Calculated properties

SrN₂ in I4/mmm, neutral V_Sr, Sr-rich limit
functional: DFT (r2SCAN)
ΔEf without atomic relaxation: 3.88 eV
net moment change: 0.9 μB

Ba₃CrO₆ in Cmc2₁, neutral V_O, 8b site (0.16, 0.0, 0.26), under O-rich conditions
functional: DFT (r2SCAN)
ΔEf without atomic relaxation: 4.03 eV
net moment change: 2 μB

h-BN in P6₃/mmc, neutral V_B, B-rich limit
functional: r²SCAN+rVV10
ΔEf without atomic relaxation: 10.77 eV
net moment change: 1 μB

CaMn₇O₁₂ in Im3̄, neutral V_Mn, 8c position, (x, y, z) = (0.25, 0.25, 0.25), manganese-rich environment
functional: r²SCAN+U
ΔEf without atomic relaxation: 7.21 eV
net moment change: -7 μB

chalcopyrite ZnSnP2 in I-42d, neutral P vacancy, P-rich
functional: DFT (r2SCAN)
ΔEf without atomic relaxation: 2.67 eV
net moment change: 1 μB

NZP-type CaZr₄(PO₄)₆, neutral V_P, P-rich limit
functional: DFT (r2SCAN)
ΔEf without atomic relaxation: 17.68 eV
net moment change: 1 μB

Sc₂Se₂S in C2/m, neutral V_S, S-rich limit
functional: DFT (r2SCAN)
ΔEf without atomic relaxation: 4.49 eV
net moment change: 0.0 μB

Ti2C in Fd-3m, neutral Ti vacancy, Ti-rich
functional: DFT (r2SCAN)
ΔEf without atomic relaxation: 5.28 eV
net moment change: 0.0 μB

HfNiAl in P6̄2m, neutral V_Al, Al-rich limit
functional: DFT (r2SCAN)
remark: ends as Ni on Al's site beside a vacancy of Ni
ΔEf without atomic relaxation: 3.37 eV
net moment change: 0.0 μB

AlSiCN in P3m1, neutral V_Si, Si-rich limit
functional: DFT (r2SCAN)
ΔEf without atomic relaxation: 9.34 eV
net moment change: 0.0 μB

Ni13In9 in C2/m, neutral In vacancy, site 2b at 0 0.5 0, In-rich
functional: DFT (r2SCAN)
remark: ends as Ni on In's site beside a vacancy of Ni
ΔEf without atomic relaxation: 2.45 eV
net moment change: 0.0 μB

Sr₂SnS₄ in Ama2, neutral V_S, 8c position, (x, y, z) = (0.05, 0.27, 0.16), sulfur-rich environment
functional: r²SCAN+rVV10
ΔEf without atomic relaxation: 2.75 eV
net moment change: 0.0 μB